DFT results

- an isolated pair of neutral As and Os atoms, lowest electronic state found, spin-unrestricted: scalar-relativistic r2SCAN total spin squared ⟨S²⟩ at an interatomic distance of 1.4 Å 0.76, total spin squared ⟨S²⟩ at an interatomic distance of 1.5 Å 0.76, total spin squared ⟨S²⟩ at an interatomic distance of 1.6 Å 0.76, total spin squared ⟨S²⟩ at an interatomic distance of 1.8 Å 0.77, total spin squared ⟨S²⟩ at an interatomic distance of 2 Å 0.82
- hydroxylated α-cristobalite SiO₂(101) with 4.9 single silanols per nm², reaction Zn-O-H* + Hf(NMe2)4 → Zn-O-Hf(NMe2)3* + HNMe2 (next cycle's ligand exchange; following O-H* + ZnMe2 → O-ZnMe* + CH4 and then O-ZnMe* + H2O → O-Zn(OH)* + CH4; the grafted Zn is bonded to one O and one OH of the surface), 1.63 nm² cell: rev-vdW-DF2//r2SCAN+rVV10 (remark: r2SCAN+rVV10 missed its lab check on barriers; a barrierless path may exist; a lower path may exist) activation barrier relative to the adsorbed state 0.41 eV, energy of the transition state above the separated reactants -1.34 eV, backward barrier from the adsorbed products 1.18 eV, overall energy barrier including desorption (largest rise from any state to a later one) 1.16 eV
- parallel-stacked bilayer InSe in the AbbA BccB configuration, at +1% biaxial strain, sites lettered from the bottom, anions in capitals: HSE06 on r2SCAN+rVV10 geometries (remark: not checked against measurements) theoretical band gap E_g 1.68 eV
- lanthanum substituting for aluminum at the 180-degree domain wall on (101̄0) in wurtzite AlN, the zigzag inversion boundary IDB*, charge 0, one defect per 93 Å² of wall: HSE06 on r2SCAN+rVV10 geometries (remark: not checked against measurements; a deeper place may be missing) defect binding energy at the domain wall, where positive values favour binding 0.048 eV
- loss of one I atom from adsorbed SiH₃I to the surface, forming SiH₃* and I*, on Si-terminated TaSi₂(101̄2): rev-vdW-DF2 (remark: it probably has a faster way to split; the saddle is mainly another motion than the bond's breaking) Si-I bond length in the transition state (breaking bond) 2.51 Å, ν‡ (magnitude of the imaginary frequency, fixed slab) 36 1/cm, net QTAIM charge on the adsorbate in the transition state 0.00 e, ZPE correction to the forward barrier -0.02 eV
- an extra F atom in amorphous Ru50Ta50, in one cell, at the highest saddle of the easiest endless path, with nearby atoms Ta 2.07, Ta 2.08, Ru 2.18 Å away, without zero-point energy: r²SCAN (remark: not checked against measurements; a saddle's energy may be too low, if the glass itself settled; for H in metallic glasses such barriers are mostly above the measured ones; a learned potential made the glass) per-atom activation energy of the permeation coefficient with F₂ gas as the reference state -0.71 eV, E_a,diff 1.84 eV
- amorphous mixed oxide of indium, gallium and zinc in the atomic proportions 4:2:3, In atom (bonded to 5 O; 3.58 Å from the defect) at an O vacancy (charge +2; the missing O was bonded to 1 Ga and 2 Zn; nearest metals Zn at 2.0 Å, Ga at 2.1 Å, Zn at 2.3 Å, In at 3.5 Å and Ga at 3.6 Å): r²SCAN (remark: such values missed their lab check, which had only other elements; a learned potential made the glass) QCC C_Q for In-115 236 MHz, quadrupolar asymmetry parameter η_Q 0.86
- (101̄4) facet of MnCl₂, reaction Mn(CH3)2* → Mn vacancy + Mn(CH3)2(g) at a top Mn atom (originally bonded to 5 Cl), 1.58 nm² cell: r2SCAN+rVV10 (remark: not checked against measurements; a state may be metastable) energy cost of releasing the etch product from the surface into the gas phase 1.88 eV
- CH on the (111) surface of nickel: RPBE//rev-vdW-DF2 (remark: the same calculation in rev-vdW-DF2 missed its lab check) reaction energy of formation from gaseous CH₄ and gaseous H₂ 1.43 eV
- H₂O₂ on clean Si₀.₅Ge₀.₅(100), p(2×2) reconstruction with asymmetric (buckled) dimers, coverage 0.82 per nm², intact: HSE06-D3//r2SCAN+rVV10 (remark: the same calculation in r2SCAN+rVV10 missed its lab check; one random arrangement of the alloy; at best metastable, as a reacted form is lower in r2SCAN+rVV10) ΔE_ads (negative means binding) -0.87 eV
- amorphous InGaZnO₄ with 6.9 OH/nm², reaction O-H* + O-MoO2Cl* → (O)2MoO2* + HCl (later ligand exchange; following O-H* + MoO2Cl2 → O-MoO2Cl* + HCl; the grafted Mo is bonded to one O and one OH of the surface), 1.16 nm² cell: r2SCAN+rVV10 (remark: not checked against measurements; one patch of a glass that a learned potential made) energy change of reaction, final state = separated products 1.03 eV, ΔE_rxn (adsorbed products, before desorption) 0.54 eV, desorption energy of the gaseous product 0.49 eV
- Hf₀.₅Zr₀.₅O₂:Ga (6.25 cat%) in the monoclinic P21/c phase with compensating V_O on 1.56% of sites, clamped to the polar phase's (001) plane at -2% biaxial strain, in its own lowest orientation, one quasi-random Hf15Zr15Ga2O63 cell: r2SCAN+rVV10 average Z*_Born(Ga) 3.50 e, average Z*_Born(Hf) 5.15 e, average Z*_Born(Zr) 5.24 e, average Z*_Born(O) -2.58 e
- carbon at the coincidence-lattice interface of rhodium (111) with the (0001) face of β-phase Si₃N₄, most stable interstitial site, one solute atom per 1.56 nm², matched at 25:3 surface cells, rotated by 30°, Si3N4 strained by 2% and 2%: r²SCAN (remark: not checked against measurements; an idealized interface, with no sites tried inside the Si3N4) solute segregation energy, referenced to an interstitial site in bulk Rh (negative values favour segregation) -0.89 eV
- gas-phase reaction GeMe3(NEt2) → GeMe2(NEt2) + Me: a collision-limit estimate on PBE0-D3(BJ) (remark: not checked against measurements) log₁₀ of the upper-bound high-pressure-limit rate coefficient in s⁻¹ at 200 °C -15.7, log₁₀ of the upper-bound high-pressure-limit rate coefficient in s⁻¹ at 300 °C -9.8, log₁₀ of the upper-bound high-pressure-limit rate coefficient in s⁻¹ at 400 °C -5.6
- YSi [Cmcm], off-center Si on Y's site: PBEsol + dilute-defect thermodynamics (remark: not checked against measurements) E_f,eff (low T, stoichiometric composition) 2.61 eV
- 5-fold site on the ScF₃(100) surface, reaction ScBr2* + F* + SiBr4(g) → ScBr3* + SiFBr3(g) at a top Sc atom (originally bonded to 5 F), 1.62 nm² cell: rev-vdW-DF2//r2SCAN+rVV10 (remark: not checked against measurements; a state may be metastable) ΔE_rxn for the ligand-uptake step 0.24 eV
- gas-phase dissociative ionization e⁻ + InCl(OMe) → InCl + OCH3⁺ (rearranged) + 2 e⁻: r2SCAN-D4//ωB97X-D3(BJ) (remark: not checked against measurements) thermochemical onset at 0 K 8.52 eV
- amorphous In-Ga oxide (In:Ga = 1:1), O atom (neighbours In at 2.11 Å (which has 7 O), In at 2.13 Å (5 O), In at 2.17 Å (4 O), In at 2.27 Å (7 O); 2.96 Å from the defect) at an O vacancy (charge +1; the missing O was bonded to 3 In and 1 Ga; nearest metals In at 2.1 Å, In at 2.2 Å, In at 2.5 Å, Ga at 3.2 Å and Ga at 3.2 Å): r²SCAN (remark: not checked against measurements; a learned potential made the glass; this form is never the stable one in HSE06) ¹⁷O isotropic hyperfine coupling constant -76.0 MHz, ¹⁷O hyperfine coupling A_xx (smallest-magnitude principal value) -65.0 MHz, intermediate-magnitude principal value of the ¹⁷O hyperfine tensor -66.0 MHz, ¹⁷O hyperfine coupling A_zz (largest-magnitude principal value) -98.0 MHz
- activated complex of the insertion SiHCl₃(g) + SiF₂(g) → SiHF₂SiCl₃(g), singlet path: ωB97X-D3(BJ) magnitude of the imaginary wavenumber 286 1/cm, Hirshfeld partial charge summed over the first reactant's atoms -0.06 e
- antiparallel bilayer of WSe2 sliding from AbA BaB to AbA CbC stacking, sites lettered from the bottom, anions in capitals: optB86b-vdW (remark: not checked against measurements; sensitive to the choice of valence shells) interlayer binding energy E_b (AbA BaB stacking) 25.21 meV/Å^2, activation energy for sliding away from AbA BaB stacking 28.49 meV per unit cell, barrier height per area ΔE/A for sliding out of AbA BaB stacking 3.027 meV/Å^2, sliding energy barrier from AbA CbC stacking 3.41 meV per unit cell, peak interfacial shear stress for layers sliding out of the AbA BaB configuration 620 MPa
- Ru(0001) surface with a 1/4 ML p(2×2) oxygen adlayer in hcp hollow sites, F atom (bonded to C; one of 6 alike) of intact adsorbed hexafluoroacetylacetone (enol), coverage 0.99 per nm²: PBEsol ΔSCF on r2SCAN+rVV10 geometries (remark: its lab check passed, but had no case like this) BE(F 1s) relative to the Fermi edge with single-line experimental calibration 687.23 eV
- HF adsorbed on F-precovered Rh(111) with 13.9 F atoms per nm², 1.01 nm² cell: optB88-vdW//rev-vdW-DF2 (remark: the same calculation in rev-vdW-DF2 missed its lab check on clean surfaces; an adsorbed state may be short-lived) binding energy to the surface (negative if bound) 0.10 eV, ΔΔE_ads vs. clean surface (positive = weaker binding) 0.31 eV
- product complex of the gas-phase ligand exchange Ir(acac)(CO)2 + SiH2I2 → IrI(CO)2 + SiH2IOC(CH3)(CHC(CH3)(O)), singlet; acac: acetylacetonate: PW6B95-D3(BJ)//ωB97X-D3(BJ) (remark: not checked against measurements) enthalpy relative to the separated reactants at 298 K -95.1 kJ/mol
- orthorhombic BaAl₂Si₂ (barium aluminum silicide) [No. 63], r2SCAN structure, axes a < c < b: r2SCAN with spin–orbit coupling ballistic conductance per unit area across the (001) plane 0.109 ×10¹⁵ S/m², ballistic conductance per unit area across the (100) plane 0.150 ×10¹⁵ S/m², ballistic conductance per unit area across the (010) plane 0.131 ×10¹⁵ S/m², ballistic conductance per unit area across the (110) plane 0.149 ×10¹⁵ S/m², ballistic conductance per unit area across the (101) plane 0.146 ×10¹⁵ S/m², ballistic conductance per unit area across the (011) plane 0.120 ×10¹⁵ S/m²